DFT results

| Formula | Case | Functional | Remark | Length of the shortest tungsten–tungsten bond [Å] | Maximum W–W bond length [Å] | Surface–adsorbate W–Mo bond length [Å] |
|---|---|---|---|---|---|---|
| clean (110) surface of tungsten | surface W atom (bonded to 10 W, and to Mo of the adsorbate; level with the adsorbate-free surface's top heavy atom) beside the adsorbed product of the step MoO2Cl2 → MoO2Cl* + Cl*, adsorbed at a surface density of 0.88 × 10¹⁴ per cm² | r²SCAN+rVV10 | the product may have lower forms | 2.67 | 3.28 | 2.47 |